macedonite (PbTiO3), Au atom occupying a Ti lattice site (Au_Ti)
functional: HSE06
dNN(Au–O) at q = -3: 1.98 Å
displacement of Au from the lattice site in charge state -3: 1.04 Å